[r²SCAN+SOC] K3Ta2PbO9 [P-3m1]: electronic DOS in a window of about ±0.4 eV centered on the Fermi energy = 0.458 states/eV per atom
[r2SCAN] (112̄0)-oriented Cd₃HgS₂Te₂ surface [#156], 10.9 Å film: ionization energy = 5.5 eV
[PBEsol] Zn₂SiGeP₄ [#82] (remark: doubtful): direction-averaged optical dielectric constant = 11.54, zero-frequency electronic refractive index (directional average) = 3.398
[PBEsol] LiCaMgSiN₃ [#12]: isotropic shear modulus μ (Hill approximation) = 64.13 GPa, modulus of elasticity (Hill average) = 160.2 GPa, ν (Hill average) = 0.249, longitudinal sound speed in the polycrystalline material = 8.120 km/s, vt (polycrystal) = 4.694 km/s, θD from the mean sound velocity = 686.8 K
[optB88-vdW+SOC] Co₂Cu₂Ni [#12]: electronic DOS in a window of about ±0.4 eV centered on the Fermi energy = 1.024 states/eV per atom, largest local magnetic moment (spin contribution) = 1.603 Bohr magnetons, magnitude of the largest atomic orbital magnetic moment = 0.092 Bohr magnetons
[TASK] Ca₃MgC₆ [#6]: hole effective mass (harmonic mean over directions) = 1.207 m0
[PBEsol+D3(BJ)] Ca3STe2 [P63/mmc]: electron effective mass = 0.43 m0
[r2SCAN] Cu11Sb3 [Pm]: length of lattice vector a = 4.866 Å, lattice parameter b = 4.212 Å, lattice parameter c = 9.876 Å